Simulation summary

SrMg2As2O8 (P-3)
functional: GGA-PBEsol
Hill shear modulus: 22.81 GPa
Young's modulus (Voigt–Reuss–Hill average): 62.04 GPa
C11: 114.3 GPa
C12: 60.34 GPa
C13: 53.73 GPa